Simulation summary

Q: What does r²SCAN+rVV10 give for SiMe2(NMe2)2 adsorbed on 4H-SiC(0001), with one H on each top Si atom (intact molecule, surface coverage 1.02 nm^-2)?
A: The net Bader charge on the adsorbate is -0.01 e and the vacuum level shift on adsorption is -0.14 eV.

Q: What does r²SCAN+rVV10 give for RuCp2 adsorbed on GaN(0001), with H on three in four of the top Ga atoms (coverage 0.95 per nm², intact) (remark: the slab has an unscreened polarization field; a bond of the surface opens)?
A: The net Bader charge on the adsorbate is 0.13 e and the vacuum level shift on adsorption is -1.55 eV.

Task: estimate the r²SCAN+rVV10 result for WCl6 adsorbed on Si(100)-(2×1) with one OH and one H per dimer, all OH on the same side of the row (intact molecule, surface coverage 0.85 nm^-2) (remark: the gap nearly closes, so it's sensitive to the cell and method; the surface is metastable, as it has a lower form; at best metastable, as a reacted form is lower in r2SCAN+rVV10).
Answer: net Bader charge on the adsorbate -0.47 e, vacuum level shift on adsorption 1.08 eV and magnitude of the adsorbate's Hirshfeld spin moment 0.52 μB

Q: What does r²SCAN+rVV10 give for SiH2Cl2 adsorbed on bare Ru(10-10) (coverage 1.09 per nm², intact) (remark: at best metastable, as a reacted form is lower in r2SCAN+rVV10)?
A: The net Bader charge on the adsorbate is 0.00 e and the work function change on adsorption is -1.01 eV.

Q: What does r²SCAN+rVV10 give for C5H5N on a pristine TaC(100) surface (intact molecule, surface coverage 0.78 nm^-2)?
A: The net Bader charge on the adsorbate is -0.06 e and the work function change on adsorption is -0.84 eV.

Task: estimate the r²SCAN+rVV10 result for (2,4-dimethylpentadienyl)(ethylcyclopentadienyl)ruthenium adsorbed on bare α-MoO3(010) (intact molecule, surface coverage 0.77 nm^-2) (remark: the gap nearly closes, so it's sensitive to the cell and method).
Answer: net Bader charge on the adsorbate 0.73 e, vacuum level shift on adsorption -2.32 eV and magnitude of the adsorbate's Hirshfeld spin moment 0.74 μB

Task: estimate the rev-vdW-DF2 result for HCO adsorbed on F-precovered Rh(111) with 11.9 F atoms per nm² (slab cell with a surface area of 1.01 nm²) (remark: an adsorbed state may be short-lived).
Answer: net Bader charge on the adsorbate 0.10 e, work function change on adsorption -0.38 eV and highest harmonic wavenumber of the adsorbate 2919 cm-1

Task: estimate the rev-vdW-DF2 result for Cl(ads) on tetragonal WSi2(112) with Si termination and 18.5 W(ads) per nm² already present (slab cell with a surface area of 1.24 nm²) (remark: the layer is metastable).
Answer: net Bader charge on the adsorbate -0.60 e, work function change on adsorption 0.07 eV and highest harmonic wavenumber of the adsorbate 266 cm-1

Q: What does rev-vdW-DF2 give for SiH2I2 adsorbed on Co/Si-terminated CoSi(100) precovered with 0.6 iPr-dad per nm² (1.56 nm² cell, iPr-dad: 1,4-diisopropyl-1,4-diazabutadiene) (remark: an adsorbed state may be short-lived; it may split as it lands)?
A: The net Bader charge on the adsorbate is -0.20 e, the work function change on adsorption is 0.24 eV and the highest harmonic wavenumber of the adsorbate is 2094 cm-1.

Q: What does rev-vdW-DF2 give for atomic Si adsorbed on Ni/Si-terminated NiSi(111) precovered with 13.0 O per nm² (1.16 nm² cell) (remark: the surface itself rearranges; the layer rearranges into a lower form than its reference; the layer has a lower arrangement that the search missed; may include a further rebuilding of the surface)?
A: The net Bader charge on the adsorbate is 0.51 e, the work function change on adsorption is -0.10 eV and the highest harmonic wavenumber of the adsorbate is 335 cm-1.

Q: What does r²SCAN+rVV10 give for CO2 adsorbed on the clean In0.5Ga0.5As(110) surface (intact molecule, surface coverage 0.69 nm^-2) (remark: the alloy is an ordered stand-in)?
A: The net Bader charge on the adsorbate is -0.05 e and the vacuum level shift on adsorption is -0.11 eV.

Task: estimate the rev-vdW-DF2 result for SiHCl2 adsorbed on Si-terminated MnP-type RhSi(011) (axes b < a < c) precovered with 8.8 Cl per nm² (slab cell with a surface area of 1.58 nm²) (remark: the layer rearranges into a higher form than its reference, and a lower one may exist; an adsorbed state may be short-lived).
Answer: net Bader charge on the adsorbate 0.08 e, work function change on adsorption -0.25 eV and highest harmonic wavenumber of the adsorbate 1569 cm-1

Q: What does r²SCAN+rVV10 give for atomic N adsorbed on zinc-blende ZnS(110), with one H2S for each top Zn, a third of them split into SH and H (coverage 0.82 per nm²) (remark: the surface is metastable, as it has a lower form; at best metastable, as a reacted form is lower in r2SCAN+rVV10)?
A: The net Bader charge on the adsorbate is -1.28 e, the vacuum level shift on adsorption is 0.11 eV and the magnitude of the adsorbate's Hirshfeld spin moment is 0.57 μB.

Q: What does rev-vdW-DF2 give for Ir(MeCp)(chd) adsorbed on Ir(211) precovered with 7.7 CO per nm² (1.82 nm² cell, chd: 1,3-cyclohexadiene) (remark: an adsorbate's ring lies on the surface, and has nearly left its metal)?
A: The net Bader charge on the adsorbate is 0.03 e, the work function change on adsorption is -0.82 eV and the highest harmonic wavenumber of the adsorbate is 3137 cm-1.

Task: estimate the r²SCAN+rVV10 result for MeOH adsorbed on α-quartz SiO2(0001) with 9.7 F per nm² (intact molecule, surface coverage 0.70 nm^-2).
Answer: net Bader charge on the adsorbate 0.04 e and vacuum level shift on adsorption -0.67 eV

Task: estimate the r²SCAN+rVV10 result for pyridine adsorbed on GaAs(100)-(2×2), ending in As dimers with one H each (intact molecule, surface coverage 0.78 nm^-2).
Answer: net Bader charge on the adsorbate 0.01 e and vacuum level shift on adsorption -0.67 eV